Calculated properties

## hydrogen-terminated germanium (110) with one Ge-H bond per top-layer atom, etch step (*Ge)(*GeH)2GeBr + HBr(g) → (*GeH)2GeBr2 + *GeH (HBr breaking the Ge-Ge back bond), supercell cross-section 1.36 nm²
r²SCAN+rVV10 results
remark: its k-points omit Γ, so the gap may be too wide
slab HOMO energy vs. vacuum before the reaction step: -5.20 eV
lowest unoccupied orbital energy of the initial slab on the absolute vacuum scale: -3.09 eV

## H interstitial in amorphous InGaZnO₄ (cooling rate 270 K/ps), model 8 (168 atoms/cell)
HSE results
remark: a learned potential made the glass; the activation energy is too high, to judge by measurements
activation energy for long-range migration out of the deepest trap site, charge +1: 1.00 eV

## SiMe3Cl adsorbed on amorphous Si3N4 with 4.3 F and 4.3 NH per nm², molecular adsorbate, areal density 0.86 nm⁻²
rev-vdW-DF2//r²SCAN+rVV10 results
remark: not checked against measurements; one small patch, and a learned potential made the glass; the surface is metastable, as it has a lower form
Ead (negative values indicate attraction to the surface): -0.57 eV

## an O dangling bond (backed by one Si) with added H near the interface of amorphous SiO2 on monolayer MoS2, 1.5 Å into the amorphous SiO2 from interface 1
r²SCAN+rVV10 results
remark: one site in one model; a lower structure may be missing; the same calculation in HSE06 missed its lab check
binding energy (positive if bound) relative to interstitial H 5.1 Å into the amorphous SiO2 (Fermi level at the VBM of monolayer MoS2): 2.89 eV
binding energy (positive if bound) relative to interstitial H 5.1 Å into the amorphous SiO2 (Fermi level at mid-gap of monolayer MoS2): 2.89 eV
binding energy (positive if bound) relative to interstitial H 5.1 Å into the amorphous SiO2 (Fermi level at the CBM of monolayer MoS2): 2.61 eV

## interstitial hydrogen near the interface between HfO₂ and Si(001), 0.8 Å into the amorphous HfO2 from interface 2, the lower (001) face of Si against HfO2, bonded to 1 O at charge +1, bonded to 2 Hf at charge -1
TASK results
remark: one site in one model; one charge is only metastable; its rebonding leaves an atom further out short of a bond; its depth differs with its charge; the same calculation in HSE06 missed its lab check
(0/-1) charge transition level above the Si VBM: -0.31 eV

## wurtzite GaN (P6₃mc, hexagonal), lithium at an interstitial site complexed with iron at the gallium position (Liᵢ–Fe_Ga), charge 0, spin 2, about Cs symmetry, nucleus: Fe with 4 N at 1.97 to 2.15 Å and 1 Li at 2.33 Å, part of the defect and with the most spin
HSE results
remark: transition-metal guests' couplings missed their lab check; the orbital term is left out, and may be large
⁵⁷Fe principal HFCC (least of the three by magnitude): -0.02 MHz
⁵⁷Fe hyperfine principal value of intermediate magnitude: -15.6 MHz
principal ⁵⁷Fe hyperfine coupling constant of largest magnitude: -19.1 MHz
⁵⁷Fe Fermi contact hyperfine term due to core spin polarization: -29.3 MHz

## fluorinated (1̄11) facet of m-ZrO₂ carrying 18.0 F per square nanometre, reaction Zr(NMe2)2* + 2 F* → Zr vacancy + ZrF2(NMe2)2(g) at a top Zr atom (originally bonded to 6 F; already out on the surface, 6.4 Å from its lattice site), after surface restructuring, in a cell of 1.33 nm²
HSE06-D3(BJ)//r²SCAN+rVV10 results
remark: not checked against measurements; includes a rearrangement of the surface; the surface has many rebuilt forms, and lower ones may exist; the surface is metastable, as it has a lower form
desorption energy of the etching product: 3.05 eV

## bare InAs(110), reaction MeOH → OMe* + H* (dissociative adsorption), 1.57 nm² cell
ωB97M-V//r²SCAN+rVV10 results
remark: not checked against measurements
binding energy before reaction (negative if bound): -0.92 eV
reaction energy relative to the separated reactants: 0.22 eV
ΔE_rxn from the separated reactants to the product, at the most favourable site found: -0.15 eV

## AlN, layered hexagonal, buckling suppressed by constraint, cation-site dopants Zn (16.7%) and Si (16.7%), epitaxially strained to the (0001) plane of the wurtzite phase at 0% biaxial strain, single Al₃₂Zn₈Si₈N₄₈ SQS
DFT-LDA results
remark: not checked against measurements
a lattice parameter: 3.079 angstrom
lattice constant c: 4.522 angstrom

## gas-phase ligand exchange between RhCl(CO)₂ and SiF₄ to form RhF(CO)₂ and SiClF₃
CCSD(T)//ωB97X-D3(BJ) results
remark: not checked against measurements
298 K reaction enthalpy: 129.0 kJ mol⁻¹

## hexagonal Ru (P6₃/mmc, hexagonal), isolated 0.68 nm thick (112̄0) slab, 5-atomic-layer slab, ordered Cl adsorption on the top side at a coverage of 5 × 10¹⁴ atoms/cm², conduction along [11̄00] at 300 K
PBEsol on rescaled r²SCAN geometries results
remark: not checked against measurements; functionals differ widely on its moments
ballistic conductance per unit width at E − EF = -0.2 eV: 6.62 G₀/nm
ballistic conductance per unit width at E − EF = -0.1 eV: 6.41 G₀/nm
ballistic conductance per unit width at E − EF = +0.1 eV: 6.07 G₀/nm
ballistic conductance per unit width at E − EF = +0.2 eV: 6.50 G₀/nm

## the reaction CH3OH* → CH2OH* + H* on Mo(321) precovered with 3.0 (CH3)3CN per nm², 1.67 nm² cell
harmonic transition-state theory on RPBE//rev-vdW-DF2 results
remark: the layer has a lower arrangement that the search missed; the layer rearranges into a higher form than its reference, and a lower one may exist; the search may have missed a lower arrangement of the layer
log₁₀ of the forward rate constant kf (s⁻¹) at 200 °C: 0.2
log₁₀ of the forward rate constant kf (s⁻¹) at 300 °C: 2.4
log₁₀ of the forward rate constant kf (s⁻¹) at 400 °C: 3.9
base-10 logarithm of the per-site reverse rate constant in s⁻¹ at 300 °C and unit coverages: -4.0

## trigonal Pt₂Al₃ (P3̄m1, trigonal), isolated [0001] nanowire with a diameter of 0.44 nm, made, 5 atoms/cell, cell formula Al₃Pt₂
r²SCAN results
remark: not checked against measurements
formation energy per atom relative to the parent bulk crystal at 0 K: 1.587 eV/atom
excess energy normalized by the nominal surface area at 0 K: 1.76 J m⁻²

## amorphous oxide with a metal composition of In:Ga:Zn = 3:1:1, O atom (bonded to 3 In and 1 Zn; 2.83 Å from the defect) at interstitial H (charge -1; as a hydroxyl; nearest metals In at 2.3 Å, Zn at 2.3 Å, Zn at 2.6 Å, In at 2.7 Å and In at 2.8 Å)
LAK on r²SCAN geometries results
remark: such values missed their lab check; a learned potential made the glass; it may ionize in a larger cell; metals trap two of the electrons, and in HSE06 such forms are almost never as stable as charge +1
oxygen-17 quadrupolar coupling C_Q: 2.36 MHz

## amorphous InGaO_x (In/Ga = 3/1), O atom (bonded to 2 In and 1 Ga; 3.26 Å from the defect) at interstitial H (charge +1; as a hydroxyl; nearest metals In at 2.6 Å, In at 2.6 Å, In at 2.6 Å, In at 2.8 Å and In at 3.2 Å)
LAK on r²SCAN geometries results
remark: such values missed their lab check; a learned potential made the glass; includes a lasting rearrangement of the glass
oxygen-17 quadrupolar coupling C_Q: 5.20 MHz

## precursor complex for gas-phase protolysis, MoO₂F₂ + CH₃CH(CH₃)OH → MoO₂(CH₃CH(CH₃)O)F + HF, spin multiplicity 1
PBE0-D3(BJ)//ωB97X-D3(BJ) results
remark: not checked against measurements
relative enthalpy ΔH at 298 K (isolated reactants taken as zero): -62.2 kJ mol⁻¹

## reaction Al(N(CH3)2)3* → Al(N(CH3)2)2* + N(CH3)2* on Al-terminated RuAl(100) precovered with 1.9 (EtCp) per nm², cell cross-section 1.61 nm^2
rev-vdW-DF2 results
remark: the layer has a lower arrangement that the search missed; the layer rearranges into a higher form than its reference, and a lower one may exist; the search may have missed a lower arrangement of the layer
Al-N bond length in the transition state (breaking bond): 3.20 angstrom
absolute value of the transition-state imaginary frequency, frozen slab: 124 cm-1
q_Bader(ads) at the TS: -0.49 e
ZPE correction to Ea,fwd: -0.04 eV

## F-43m phase of InP with As-for-P substitution at 6.25% of the P positions (doping level 1.2×10²¹ cm⁻³), without spin-orbit coupling, r2SCAN+rVV10 cell size and shape kept as before doping, periodically spaced neutral dopants
HSE06 on r²SCAN geometries results
remark: not checked against measurements
relative conduction band velocity at EF assuming one electron per dopant (doped over undoped, with the dopant-array band-folding correction): 1.01
Bloch character of the unfolded conduction band at the filling level for one electron per dopant atom: 100 %
contribution of arsenic orbitals to the conduction band at the hypothetical Fermi surface for one electron per dopant: 2.3 %
host CB weight on the substitution site before doping (at EF for one electron per dopant): 2.7 %

## the first transition state in the aqueous oxidation of the Si-H bond of Si(SiH3)2(OH)-H (a cluster model of silicon) by H2O2 with NH3, 3 further explicit waters, etchant at 1 mol/L, its parts already together, multistep oxidation; at this point: Si-O forms and H transfer
B3LYP-D4/C-PCM results
d(Si–H) for the bond to the leaving group: 1.488 angstrom
abs(ν_imag): 740 cm-1
bond-forming Si–O distance: 2.648 angstrom
bond angle between the attacking and departing groups: 69 deg

## cubic Ni₃Al (Pm3̄m, cubic), L1₂, sheared along [11̄0] on (111), normal and other shear stresses relaxed
GGA-PBEsol results
minimum phonon frequency over q-points commensurate with a small supercell at a shear strain of 10.5% (excluding acoustic modes at Γ, imaginary given as negative): 1.85 THz

## uncovered InP(110), band of the symmetric N-C stretch of CH3 bonded to N (one mode per cell) at the reacting site after the step SiMe3(NMe2) → SiMe3* + NMe2*, supercell cross-section 1.5 nm²
r²SCAN+rVV10 results
remark: the product may have lower forms
average length of the bonds undergoing the stretching vibration: 1.445 angstrom
longitudinal Cartesian force constant between the bonded atoms: 20.9 eV/Å²

## MFM capacitor at V = 0 (film: Pca21 ZrO₂ (001), both electrodes: IrO₂ (100) with O termination), 8 cation planes thick, rutile IrO2 strained to fit the film, single domain, polarization counted from cubic fluorite, polarized from bottom to top, with one O moved from the film's outermost layer into the electrode at the bottom interface, one per 80 Å², neutral cell, planes counted from the interface that the polarization points away from
r²SCAN+rVV10 results
remark: not checked against measurements; an electrode reconstructed; the film didn't stay uniform, so its phase and any polarization are only the starting ones
ΔE_band relative to EF at cation plane no. 1 (defective − defect-free): -0.09 eV
ΔE_band relative to EF at cation plane no. 2 (defective − defect-free): -0.13 eV
ΔE_band relative to EF at cation plane no. 3 (defective − defect-free): -0.14 eV
ΔE_band relative to EF at cation plane no. 4 (defective − defect-free): -0.13 eV
ΔE_band relative to EF at cation plane no. 5 (defective − defect-free): -0.11 eV
ΔE_band relative to EF at cation plane no. 6 (defective − defect-free): -0.08 eV

## regular Si atom (as a self-trapping site) near the interface of SiO2 on Si(001) (model 2), site in the amorphous SiO₂ film, 2.2 Å off interface 2, CN = 4 (O)
TASK results
remark: one site in one model; shallow levels aren't counted
stable charge state throughout the Si band gap: 0.00 e

## H interstitial in amorphous In-Al-O (In:Al = 2:1)
HISS results
remark: a learned potential made the glass; leaves out levels buried in the valence band
standard deviation among sites of the filled Kohn-Sham level of hydrogen, charge state -1: 0.23 eV

## diamond(100)-(2×1), with one H on each dimer atom, after adsorbing 2.0 O per nm², 1.01 nm^2 surface supercell
r²SCAN+rVV10 results
remark: a rebuilt layer, which a real surface needn't reach; from a provisional projection
initial mean ICOHP of intact C–C backbonds, surface C later bonded to 1 added O: -10.40 eV
bond-averaged ICOHP for intact back bonds from surface C with 1 added O to neighboring C, after modification: -10.47 eV

## monoclinic (P21/c) HfO2 with Lu on 6.25% of the cation sites and compensating vacancies on 1.56% of the O sites, clamped to the polar phase's (111) plane at 0% biaxial strain, in its own lowest orientation, one quasi-random Hf30Lu2O63 cell
r²SCAN+rVV10 results
remark: the monoclinic phase is strongly distorted
mean Lu charge state from Bader partitioning, positive for electron loss: 2.21 e
mean Hf charge state from Bader partitioning, positive for electron loss: 2.73 e
mean O charge state from Bader partitioning, positive for electron loss: -1.37 e

## near-interface Ga dangling bond backed by three N, SiO₂ on the polar faces of Al₀.₂₅Ga₀.₇₅N, 0.6 Å into the Al0.25Ga0.75N from interface 1, the metal face, (0001), of Al0.25Ga0.75N against SiO2, total charge 0, reaction: among the atoms of Ga-H + H2O, a step that breaks Ga-H and O-H and forms Ga-O and H-H
r²SCAN+rVV10 results
remark: one path at one site in one model; a more direct path may be much lower; not checked against measurements
Ea (forward): 1.03 eV
activation energy for the reverse reaction, Ea,r: 0.06 eV

## tetragonal ZrSiO₄ (I4₁/amd, tetragonal), vacancy on the oxygen sublattice (VO), charge +1, spin 1/2, about Cs symmetry, nucleus: O with 1 Si at 1.66 Å and 2 Zr at 2.16 to 2.27 Å, 3.92 Å from the atom with the most spin
HSE results
remark: this charge is never the stable one
principal component of A(¹⁷O) with the smallest absolute value: -4.42 MHz
principal component of A(¹⁷O) with the second-largest magnitude: -4.62 MHz
largest-magnitude principal value of the ¹⁷O hyperfine tensor: -8.78 MHz
core-polarization contribution to the ¹⁷O isotropic hyperfine coupling constant: 0.63 MHz

## W(110)-(2×1)-O (θ = 1/2, 3-fold hollow sites), S atom (in C2H5S; bonded to C, and to 3 W of the surface) of reacted EtSH (split into C2H5S (on W) and H (on W)), θ = 0.88 nm⁻²
r²SCAN+rVV10 results
remark: other products may be lower
r(S-C): 1.86 angstrom
shortest S–W_surf bond distance: 2.40 angstrom
d_max(S–W) to the surface: 2.51 angstrom
height h above the top non-H atom of the adsorbate-free slab: 0.7 angstrom

## Si dangling bond with three N back-bonds plus an added F atom near the interface between Si₃N₄ and the polar faces of Al₀.₂₅Ga₀.₇₅N, a-Si₃N₄/Al₀.₂₅Ga₀.₇₅N(0001̄) N-face, interface 2, 5.1 Å into the a-Si₃N₄
HISS results
remark: one site in one model; the site was built around H, so may be tight; a lower structure may be missing; not checked against measurements
binding energy of F relative to a free F atom (positive if bound), charge state 0 before and after binding: 6.68 eV
energy gain upon attaching an isolated fluorine atom with the electron chemical potential at the VBM of Al₀.₂₅Ga₀.₇₅N: 4.47 eV
F binding energy relative to the gas-phase atom (positive when bound, EF midway between the VBM and CBM of Al₀.₂₅Ga₀.₇₅N): 6.68 eV
F binding energy relative to the gas-phase atom (positive when bound, electron chemical potential at the Al₀.₂₅Ga₀.₇₅N CBM): 5.84 eV

## CF₃C(O)O adsorbed on Ir(111) already carrying 7.8 F adatoms per square nanometre, cell cross-section 1.03 nm^2
rev-vdW-DF2 results
remark: this method missed its lab check on clean surfaces
formation energy relative to H₂O(g), CH₄(g), HF(g) and H₂(g): 3.56 eV
adsorption energy difference from the bare surface (positive if weaker): -0.20 eV

## PbZr₀.₅Ti₀.₅O₃(001) thin-film capacitor (polar tetragonal P4mm phase) with Ni-terminated NiAl(001) electrodes at zero bias (short circuit), 16 cation planes thick, ending in (Zr,Ti)O2 below and PbO above, ordered alloy, CsCl-type NiAl strained to fit the film, abrupt single-domain model, polarized away from the top interface, at the interface that the polarization points toward
r²SCAN+rVV10 results
remark: not checked against measurements
interfacial Ti–Al contact density (Ti in the film, Al in the electrode): 3.1 per nm²
minimum d(Ti–Al) across the interface (film Ti, electrode Al): 3.20 angstrom
mean contact distance between the film's titanium and the electrode's aluminum atoms: 3.20 angstrom